Calculated properties

formula, symmetry, functional, remark, result
NaKPdC2, No. 156, r²SCAN, doubtful, directionally averaged hole effective mass (harmonic mean) 0.772 m₀
Ba2SeS2, No. 36, MS1, doubtful, directionally averaged hole effective mass (harmonic mean) 0.745 m₀
CN2OS2, No. 19, LDA, doubtful, directionally averaged hole effective mass (harmonic mean) 5.992 m₀
Ca2Ga4SO7, R3m, PBEsol, -, directionally averaged hole effective mass (harmonic mean) 0.822 m₀; Voigt–Reuss–Hill shear modulus 30.48 GPa; aggregate Young's modulus Y (VRH) 84.48 GPa; elastic stiffness c11 185.2 GPa; elastic stiffness c12 139.4 GPa
AgHg2AlS4, No. 121, WC, doubtful, directionally averaged hole effective mass (harmonic mean) 1.108 m₀
Rb2BeO2, No. 139, PBEsol+D3(BJ), -, directionally averaged hole effective mass (harmonic mean) 1.953 m₀
YSc4InN6, No. 156, PBEsol, -, directionally averaged hole effective mass (harmonic mean) 0.394 m₀; Voigt–Reuss–Hill shear modulus 131.9 GPa; aggregate Young's modulus Y (VRH) 323.9 GPa; elastic stiffness c11 391.9 GPa; elastic stiffness c12 108.3 GPa
CsAsSTe, R3m, GAM, doubtful, directionally averaged hole effective mass (harmonic mean) 0.679 m₀
Na2Al2SeS3, No. 1, MS2, -, directionally averaged hole effective mass (harmonic mean) 1.930 m₀
CsC2N2Br, No. 166, TASK, doubtful, directionally averaged hole effective mass (harmonic mean) 3.933 m₀
PbMgSnSe3, No. 44, revTPSS, doubtful, directionally averaged hole effective mass (harmonic mean) 0.191 m₀
Cd4HgS4Se, R3m, SG4, -, directionally averaged hole effective mass (harmonic mean) 0.189 m₀